Simulation summary

At the RPBE//rev-vdW-DF2 level, the reaction Zr(CH3)2(Cp)* → Zr(CH3)2* + (Cp)* on Al-terminated D023-ZrAl3(110) (remark: this method puts whole depositions too far uphill) shows a reaction energy E_rxn, non-interacting separate adsorbates of 0.52 eV.

According to r2SCAN+rVV10//rev-vdW-DF2, the dissociation HfBr* → Hf* + Br* on Hf/N-terminated HfN(100) (remark: this method puts whole depositions too far uphill) has a reaction energy E_rxn, non-interacting separate adsorbates of 0.51 eV.

At the RPBE//r2SCAN+rVV10 level, the reaction OH* → O* + H* (ligand's decomposition on a metal; following H2O → OH* + H) on Al(111) clean surface (surface supercell of 1.10 nm²) (remark: not checked against measurements) shows a ΔE_rxn of -0.37 eV and a ΔEr to the product at the lowest-energy site found of -0.72 eV.

At the r2SCAN+rVV10//rev-vdW-DF2 level, the surface reaction CH₃CH(CH₃)O_ads → CH₃CHCH₃_ads + O_ads on TiN(100), N/Ti termination (remark: not checked against measurements) shows a reaction energy E_rxn, non-interacting separate adsorbates of 0.13 eV.

According to rev-vdW-DF2 on r2SCAN+rVV10 geometries, the reaction Ga-O + HCl → Ga-Cl + H-O of one molecule with one Ga-O bond in Ga₂O₃ in the amorphous state (for cleavage of one 1.84 Å bond selected for a low transition-state energy, where the attacked Ga has 4 O neighbors and the departing O has 3 Ga neighbors, with angles of 94° and 118° to the bond at that O) (remark: the same calculation in r2SCAN+rVV10 missed its lab check on reaction energies; a learned potential made the glass; other bonds change too; the search is unsure in glasses with a metal; the molecule splits at another bond first; the attacked bond doesn't fully break) has a reaction energy ΔE referenced to the isolated molecule and the bare glass, negative if favorable of -0.22 eV.

According to RPBE//rev-vdW-DF2, SiH₄(a) → SiH₃(a) + H(a) on the Mo(321) surface with a preadsorbed chlorine density of 7.2 atoms/nm² (A = 1.11 nm²) (remark: not checked against measurements; an adsorbed state may be short-lived; it may split as it lands) has a reaction energy E_rxn, non-interacting separate adsorbates of -1.51 eV.

According to rev-vdW-DF2, the reaction CuI* + Al* → AlI* + Cu* on Al/Cu-terminated θ-CuAl2(101) (remark: this method puts whole depositions too far uphill) has a reaction energy E_rxn, non-interacting separate adsorbates of 0.10 eV.

According to optB88-vdW//rev-vdW-DF2, the reaction Sc(CH3C(O)CHC(CH2)O)(acac)* → Sc(acac)* + CH3C(O)CHC(CH2)O* on Sc/Si-terminated ScSi(010) (axes c < a < b) (acac: acetylacetonate) (remark: this method puts whole depositions too far uphill) has a reaction energy E_rxn, non-interacting separate adsorbates of 1.82 eV.

At the HSE06-D3(BJ)//r2SCAN+rVV10 level, the reaction OH* + H2O2 → OOH* + H2O (surface group's replacement) on hydroxylated wurtzite ZnO(0001) with 5.6×10¹⁴ cm⁻² bridging OH groups (surface supercell of 1.08 nm²) (remark: not checked against measurements; the polar slab has an unscreened field; the product isn't quite the equation's) shows a reaction energy ΔE, separated reactants → separated products of -0.68 eV, a reaction energy ΔE, separated reactants → adsorbed products (before desorption) of -1.61 eV and a desorption energy E_des (gaseous product) of 0.93 eV.

According to rev-vdW-DF2//r2SCAN+rVV10, the etch step (*Br)(*P)InBr2 → the surface without it + InBr3(g) (InBr3 leaving; once the site has reacted with 3 Br2) on bare InP(110) (1.47 nm² cell) (remark: not checked against measurements; it's only for a move to another site) has a surface reaction energy before product desorption of -0.39 eV.

According to optB88-vdW//rev-vdW-DF2, the splitting of surface-bound Si₃H₈ into adsorbed SiH₃SiH₂SiH₂ and one hydrogen adatom on the silicon-terminated (101̄2) face of TaSi₂ precovered with 7.9 bromine atoms per square nanometer (A = 1.53 nm²) (remark: not checked against measurements; the surface itself rearranges; an adsorbed state may be short-lived; it may split as it lands; the layer rearranges into a higher form than its reference, and a lower one may exist; the layer has a lower arrangement that the search missed; may include a further rebuilding of the surface) has a reaction energy E_rxn, non-interacting separate adsorbates of 0.15 eV.

At the optB88-vdW//rev-vdW-DF2 level, SiHCl₃* → SiHCl₂* + Cl* on the Si-terminated NbSi₂(101̄2) surface with 3.9 N(CH₃)₂/nm² preadsorbed (A = 1.53 nm²) (remark: not checked against measurements; the surface itself rearranges; the layer rearranges into a higher form than its reference, and a lower one may exist) shows a reaction energy E_rxn, non-interacting separate adsorbates of -0.19 eV.

According to RPBE//r2SCAN+rVV10, the etch step (*Ge)SiHCl2 + H(g) → *Ge• + SiH2Cl2(g) (H• breaking the last Si-Ge back bond, from the Si side) on mono-H-terminated Ge(111), one H per top-layer Ge (cell area 1.25 nm²) (remark: not checked against measurements; its electronic state is in doubt) has an overall reaction energy, separated reactants to separated products of -1.97 eV, a reaction energy before product desorption, relative to the separated reactants of -1.85 eV and a desorption energy of the product molecule of -0.12 eV.

At the HSE06-D3(BJ)//r2SCAN+rVV10 level, the ligand transfer Cl* + Zn(CH3)2 → CH3* + ZnCl(CH3), which hands CH3 to a top Cu atom (originally bonded to 3 Cl) on CuCl(110) slab (cell area 1.60 nm²) (remark: not checked against measurements; the product has a lower form; the whole slab distorted, so it may not be the real surface) shows an overall reaction energy, separated reactants to separated products of 1.24 eV and a desorption energy of the product molecule of 1.50 eV.

At the HSE06-D3(BJ)//r2SCAN+rVV10 level, the reaction Br* + H* → HBr(g) (recombinative desorption) at two bonded surface atoms (C-Br and C-H) on otherwise H-covered diamond(110) (1.07 nm² cell) (remark: not checked against measurements; the surface rearranged as it relaxed) shows a reaction energy to the separated products of 2.65 eV.

At the rev-vdW-DF2 level, the dissociation of adsorbed HF into adsorbed F and H on the Si-terminated (112) surface of tetragonal WSi₂ precovered with 12.1 F per nm² (A = 1.24 nm²) (remark: not checked against measurements; the surface itself rearranges; an adsorbed state may be short-lived; the layer has a lower arrangement that the search missed; the search may have missed a lower arrangement of the layer; may include a further rebuilding of the surface) shows a reaction energy E_rxn, non-interacting separate adsorbates of -0.94 eV.

According to rev-vdW-DF2//r2SCAN+rVV10, the reaction O-H* + O-InEt2* → (O)2InEt* + C2H6 (later ligand exchange; following O-H* + InEt3 → O-InEt2* + C2H6; the grafted In is bonded to one O and one OH of the surface) on a-SiO₂ slab with a surface OH concentration of 4.1 per nm² (simulation cell of area 1.45 nm²) (remark: not checked against measurements; one patch of a glass that a learned potential made) has a reaction energy to the separated products of 0.11 eV, a ΔE (reaction, separated products, best site found) of 0.05 eV, a reaction energy with the products still adsorbed of -0.12 eV and a desorption energy of the gaseous byproduct of 0.23 eV.

According to r2SCAN+rVV10//rev-vdW-DF2, the reaction RhCp(CO)2* + O* → Rh(CO)2* + cyclo[CH(O)CHCHCHCH]* on Rh(100) (remark: this method puts whole depositions too far uphill; an adsorbate's ring lies on the surface, and has nearly left its metal) has a reaction energy E_rxn, non-interacting separate adsorbates of 0.02 eV.

According to rev-vdW-DF2, Al(CH₂CHCH₂)Cl₂(ads) → AlCl₂(ads) + CH₂CHCH₂(ads) on Ni₂Al₃(101̄1) with Al termination (remark: this method puts whole depositions too far uphill) has a reaction energy E_rxn, non-interacting separate adsorbates of -0.25 eV.

At the RPBE//rev-vdW-DF2 level, the elementary step SiHCl₃* → SiHCl₂* + Cl* on the Si termination of tetragonal MoSi₂(112) at 14.5 nm⁻² F precoverage (A = 1.24 nm²) (remark: not checked against measurements; the surface itself rearranges; the layer rearranges into a higher form than its reference, and a lower one may exist; an adsorbed state may be short-lived; the layer has a lower arrangement that the search missed; may include a further rebuilding of the surface) shows a reaction energy E_rxn, non-interacting separate adsorbates of 1.56 eV.

According to r2SCAN+rVV10//rev-vdW-DF2, the dissociation of adsorbed AlH(CH₃)₂ into adsorbed AlH(CH₃) and CH₃ on the Al/Ni-terminated NiAl(110) surface already bearing 5.3 CH₃ per nm² (A = 0.94 nm²) (remark: this method puts whole depositions too far uphill) has a reaction energy E_rxn, non-interacting separate adsorbates of 0.19 eV.

At the rev-vdW-DF2//r2SCAN+rVV10 level, the etch step (*Si)SiI3 + I(g) → *Si• + SiI4(g) (I• breaking the last Si-Si back bond; once the site has reacted with 2 HI) on mono-H-terminated Si(111), one H per top-layer Si (cell area 1.15 nm²) (remark: not checked against measurements; its electronic state is in doubt; other bonds change too; the path was followed in a higher electronic state; without the halogen atom's spin-orbit coupling) shows a reaction energy before product desorption, relative to the separated reactants of -1.90 eV.

According to HSE06-D3(BJ)//r2SCAN+rVV10, the reaction W(CO)6 → W(CO)5* + CO (neutral ligand's displacement) on hydroxylated monoclinic HfO₂(1̄11) with 2.3 terminal and 2.3 bridging OH/nm² (surface supercell of 1.31 nm²) (remark: not checked against measurements) has a reaction energy ΔE, separated reactants → separated products of -0.11 eV, a reaction energy ΔE, separated reactants → adsorbed products (before desorption) of -0.48 eV and a desorption energy E_des (gaseous product) of 0.37 eV.

At the rev-vdW-DF2 on r2SCAN+rVV10 geometries level, the reaction Zr-O + HBr → Zr-Br + H-O of one molecule with one Zr-O bond in ZrO₂ in the amorphous state (on average for 3 bonds taken as representative) (remark: the same calculation in r2SCAN+rVV10 missed its lab check on reaction energies; a learned potential made the glass; the search is unsure in glasses with a metal; many such bonds gave no path; at some sites the attacked bond doesn't fully break; at some sites it includes a lasting rearrangement of the glass) shows a reaction energy ΔE referenced to the isolated molecule and the bare glass, negative if favorable of 1.93 eV.

At the r2SCAN+rVV10//rev-vdW-DF2 level, the reaction Hf(CH3)(Cp)* → Hf(Cp)* + CH3* on Si-terminated HfSi(210) (axes b < c < a) (remark: this method puts whole depositions too far uphill) shows a reaction energy E_rxn, non-interacting separate adsorbates of 1.12 eV.

According to r2SCAN+rVV10//rev-vdW-DF2, Al(Me-amd)(C₂H₅)* → Al(Me-amd)* + C₂H₅* on the Al/Ru-terminated RuAl(110) surface (Me-amd: N,N'-dimethylacetamidinate) (remark: this method puts whole depositions too far uphill; the slab's lower magnetic state isn't used) has a reaction energy E_rxn, non-interacting separate adsorbates of -0.25 eV.

At the r2SCAN on r2SCAN+rVV10 geometries level, the reaction W-O + H2O → W-OH + H-O of one molecule with one W-O bond in WO₃ in the amorphous state (search over bonds of this kind, lowest result) (remark: the same calculation in r2SCAN+rVV10 missed its lab check on reaction energies; a learned potential made the glass; its cells are open ones, with large voids; the search is unsure in glasses with a metal) shows a reaction energy ΔE referenced to the isolated molecule and the bare glass, negative if favorable of -1.14 eV.

According to r2SCAN on r2SCAN+rVV10 geometries, the reaction Zn-O + HF → Zn-F + H-O of one molecule with one Zn-O bond in Zn₂SiO₄ in the amorphous state (on average for 3 bonds taken as representative) (remark: the same calculation in r2SCAN+rVV10 missed its lab check on reaction energies; a learned potential made the glass; the search is unsure in glasses with a metal; many such bonds gave no path; at some sites the attacked bond doesn't fully break) has a reaction energy ΔE referenced to the isolated molecule and the bare glass, negative if favorable of 0.61 eV.

According to r2SCAN+rVV10//rev-vdW-DF2, the reaction C6H6* → cyclo[CCHCHCHCHCH]* + H* on Si-terminated Mo5Si3(110) (remark: not checked against measurements) has a reaction energy E_rxn, non-interacting separate adsorbates of -0.28 eV.

According to RPBE//rev-vdW-DF2, *SiH₂F → *SiHF + *H over Pt(111) (remark: not checked against measurements) has a reaction energy E_rxn, non-interacting separate adsorbates of -0.98 eV.

At the rev-vdW-DF2//r2SCAN+rVV10 level, the reaction CH3* + H* → CH4(g) (recombinative desorption) at a threefold atom at the trench's edge and the dimer atom that it bears (In-CH3 and As-H) on otherwise bare β2(2×4)-reconstructed InAs(001) surface (surface supercell of 2.96 nm²) (remark: not checked against measurements) shows a reaction energy to the separated products of -0.49 eV, a ΔE_rxn (adsorbed products, before desorption) of -0.65 eV and a desorption energy E_des (gaseous product) of 0.16 eV.

According to rev-vdW-DF2, *CH₃CHCH₂ → *CH₂CHCH₂ + *H over Ir(100) (remark: not checked against measurements) has a reaction energy E_rxn, non-interacting separate adsorbates of -0.56 eV.